Computed values

When Mo substituting for Al in ZnAl2O4 spinel in Fd-3m (1 in 8) is calculated with DFT (PBEsol) (remark: doubtful), the calculated largest gap near E_F is 2.426 eV. We ran r2SCAN meta-GGA on the (0 1 0) surface plane of Nb₂TiVO₈ in Imm2, No. 44 (10.0 Å thick layer) (remark: doubtful: a label or description may not fit the structure that was computed) and found that its mean nearest-neighbor separation is 1.910 Å, its film thickness (nucleus to nucleus) is 9.151 Å and its shortest nearest-neighbor distance is 1.792 Å. When CaCo₄P₂ in P4₂/mnm, No. 136 is calculated with HISS, the mean density of states in a window of roughly ±0.4 eV centred on E_F is 0.379 states/eV per atom. We ran SCAN+rVV10 on the (0 1 0) surface plane of InGa₂PSb₂ in Cm, No. 8 (8.5 Å thick layer) and found that its electron affinity χ is 3.90 eV. We ran HSE06 hybrid DFT on the (11-20) surface of Ti2InN in R-3m (6.1 Å film) and found that its calculated bandgap is 0.00 eV. As measured, bulk Ti2InN (Cr2AlC type, P63/mmc) has a band gap of 0 eV (a metal, no gap). When the (1 0 0) surface plane of AuAsO₄ in I-4, No. 82 (9.0 Å thick layer) is calculated with HSE06 hybrid DFT, the surface energy γ is 0.36 J/m^2. We ran PBEsol+DMFT on a two-dimensional (2D) nanosheet of MnS₂ (manganese disulphide) in P-3m1, No. 164 (2-layer-thick film) and found that its largest long-lived d-shell local moment in the paramagnetic state is 2.944 Bohr magnetons and its largest instantaneous d-shell magnetic moment is 3.211 Bohr magnetons. We ran DFT (PBEsol) on PdPtSn₄ in P4/mmm, No. 123 and found that its incompressibility is 100 GPa. We ran HISS on Y4N3 in R-3m and found that its mean density of states in a window of roughly ±0.2 eV centred on E_F is 0.229 states/eV per atom. We ran r2SCAN meta-GGA on La₂Pd₄NiSb₃ in P-4m2, No. 115 and found that its unit-cell parameter a is 4.511 Å and its cell parameter along the c axis is 10.55 Å. We ran rVV10 on an O_Cl center (site 1 of 2) in Bi₂STeCl₂ in P3m1, No. 156 (sublattice concentration 1/8) (remark: doubtful: the moment doesn't fit the electron count, so bands are partly filled on this k-mesh) and found that its total spin magnetic moment of the cell is 0.556 Bohr magnetons and its largest on-site spin moment is 0.273 Bohr magnetons. We ran PET-MAD-S 1.6 (machine-learned potential) on the (1 1 1) surface plane of UGe₃ in Pm-3m, No. 221 (7.2 Å thick layer) and found that its surface energy γ is 1.12 J/m^2.